Calculated properties

Formula & Symmetry & Case & Method & Result & experiment \\
\hline
BaMnO$_{2}$ & P2$_{1}$/c & - & r2SCAN+U & density 5.46 g/cm³ & - \\
CsRbPtAs$_{2}$ & Cmcm & - & TASK & theoretical excess of the least direct gap over the band gap in TASK 0.07 eV & - \\
Rb$_{2}$LuScCl$_{6}$ & P-3m1 & - & HSEsol & net magnetic moment 0.00 μB/atom & - \\
ScOCl & Pmmn & - & HSE06+D3 & net magnetic moment 0.00 μB/atom & - \\
RbBaTaSe$_{4}$ & P2$_{1}$/m & - & DFT (PBE) & density 4.68 g/cm³; energy above competing phases -126 meV/atom; cohesive energy 4.38 eV/atom & - \\
YPd2Be2 & I4/mmm & - & r2SCAN meta-GGA & bulk modulus 117 GPa & - \\
Li$_{2}$NiGe & F-43m & - & r2SCAN meta-GGA & density 5.00 g/cm³; energy above competing phases 3 meV/atom; cohesive energy 3.27 eV/atom; states at Fermi level 0.41 per eV per atom & - \\
Gd$_{3}$Ta$_{4}$Ge$_{4}$ & I4/mmm & - & r2SCAN meta-GGA & volume 20.6 Å³/atom & - \\
BaAgSb & P6$_{3}$/mmc & - & HSEsol & theoretical least direct gap 1.04 eV; density 6.63 g/cm³; energy above competing phases -133 meV/atom & - \\
tetragonal RbCaF$_{3}$ & - & - & r2SCAN+rVV10 & formation energy -3.76 eV/atom & - \\
LuZrNi$_{2}$H$_{6}$ & Amm2 & - & r2SCAN meta-GGA & formation energy -0.51 eV/atom & - \\
Cs$_{5}$Cu$_{4}$O$_{9}$ & Immm & - & r2SCAN meta-GGA & formation energy -1.09 eV/atom & - \\
CaCdF4 & P4/mmm & - & r2SCAN meta-GGA & density 4.78 g/cm³; energy above competing phases 2 meV/atom; cohesive energy 4.48 eV/atom & - \\
Na$_{2}$Ca$_{3}$V$_{2}$F$_{12}$ & Cm & - & r2SCAN+U & formation energy -3.55 eV/atom & - \\
Co$_{2}$RhPt$_{2}$ & I4/mmm & - & r2SCAN meta-GGA & net magnetic moment 1.19 μB/atom & - \\
K2SnTe5 & I4/mcm & - & HSEsol & formation energy -0.60 eV/atom & - \\
AgMnTeO6 & C2 & - & DFT (PBE) & formation energy -0.97 eV/atom & - \\
Y$_{2}$Mg$_{3}$ZrSi$_{4}$ & Amm2 & - & r2SCAN meta-GGA & density 3.76 g/cm³; energy above competing phases 66 meV/atom; cohesive energy 4.36 eV/atom; states at Fermi level 0.17 per eV per atom & - \\
Li$_{3}$Ga$_{14}$ & R3m & - & r2SCAN meta-GGA & volume 19.8 Å³/atom & - \\
Ni$_{6}$Si$_{2}$B & P-62m & - & DFT (PBE) & bulk modulus 213 GPa & - \\
ScSbSe$_{3}$ & Pnma & - & r2SCAN+rVV10 & bulk modulus 34 GPa & - \\
NpPt$_{15}$Al$_{4}$ & Cmmm & - & r2SCAN meta-GGA & formation energy -0.73 eV/atom & - \\
ScNi2Zn3 & P6/mmm & - & r2SCAN meta-GGA & shear modulus 38 GPa; Young's modulus 103 GPa & - \\
Zr2Br3Cl3 & Pmmn & - & HSE06 hybrid DFT & theoretical band gap 1.03 eV & - \\
VPt$_{2}$Zn & I4/mmm & - & r2SCAN meta-GGA & largest atomic moment 1.82 μB; magnetisation 0.00 T; size of the spin polarisation at Fermi level 0.0 %; lead of parallel spins over the best other order -18.1 meV per magnetic atom & - \\
AgH$_{2}$F$_{4}$ & P2$_{1}$/c & - & r2SCAN meta-GGA & net magnetic moment 0.00 μB/atom & - \\
Mg$_{2}$Hf$_{2}$Ta$_{2}$O$_{11}$ & C2/m & ISPIN = 1 & DFT (PBE) & theoretical least direct gap 3.56 eV & - \\
Rb4Pb2Zr3O7 & P-1 & - & r2SCAN meta-GGA & formation energy -2.47 eV/atom & - \\
CsTlY$_{2}$Te$_{4}$ & P6$_{3}$/mmc & - & r2SCAN+rVV10 & volume 36.4 Å³/atom & - \\
BePdF$_{6}$ & R-3 & - & r2SCAN meta-GGA & density 4.76 g/cm³; energy above competing phases 68 meV/atom; cohesive energy 3.74 eV/atom & - \\
La$_{2}$O$_{2}$(SO$_{4}$) & I-42m & - & HSE06 hybrid DFT & theoretical least direct gap 6.78 eV & La2O2(SO4) (monoclinic, C2/c): band gap = 5.3 eV \\
TlAl$_{2}$O$_{2}$(AsO$_{4}$) & I-4 & - & r2SCAN+rVV10 & net magnetic moment 0.00 μB/atom & - \\